Task: estimate the AM05 result for SrAu<sub>4</sub>CTe (R3m).
Answer: volume per atom 20.9 Å^3/atom

Q: What does GGA-PBE give for CdZn2Te3 (P63mc)?
A: The formation energy is -0.56 eV atom⁻¹.

Task: estimate the DFT-LDA result for an ultrathin sheet of MoSeTe.
Answer: ionization potential 5.26 eV

Task: estimate the GGA-PBE result for NiCu<sub>2</sub>Zn (P4/mmm).
Answer: formation energy -0.12 eV atom⁻¹

Task: estimate the GGA-PBE result for AgCuHgI4 (P222) (remark: without LO-TO splitting).
Answer: highest-frequency Γ mode without LO–TO splitting 126 1/cm

Q: What does PBE0@PBE give for ordered BiTa<sub>0.5</sub>Nb<sub>0.5</sub>O<sub>4</sub> (Pm)?
A: The computed smallest direct gap is 4.746 eV.

Q: What does GGA-PBEsol give for ThCr2Si2-type LaCo<sub>2</sub>P<sub>2</sub>?
A: The volume per atom is 15.5 Å^3/atom.

Q: What does r²SCAN give for ordered Sn<sub>0.4375</sub>Ge<sub>0.125</sub>Si<sub>0.4375</sub> (P3m1) (pressure: 4 GPa)?
A: The a is 4.107 Å, the lattice constant c is 27.38 Å, the ρ is 4.869 g cm⁻³, the mean distance to the closest neighbouring atom is 2.486 Å, the shortest Si–X distance (X in the first shell) is 2.311 Å and the first-shell Si bond distance (max.) is 2.580 Å.

Task: estimate the PBE+D3(BJ) result for ordered Mg<sub>0.75</sub>Zn<sub>0.25</sub>O (P-43m) (under biaxial strain of -1.5% in the (001) plane).
Answer: volume per atom 12.1 Å^3/atom

Q: What does GGA-PBEsol give for an ultrathin sheet of tantalum disulfide?
A: The lowest zone-centre optic mode frequency (negative when imaginary) is 226.4 1/cm.

Q: What does r²SCAN give for WNb (Pm-3m) (at 16 GPa)?
A: The electronic DOS in a window of about ±0.2 eV centered on the Fermi energy is 0.506 states/eV per atom and the mean Fermi velocity ⟨v<sub>F</sub>⟩ is 9.257 10⁵ m/s.

Q: What does GGA-PBE give for Sr<sub>2</sub>HfSnO<sub>6</sub> (Fm-3m)?
A: The volume per atom is 14.0 Å^3/atom.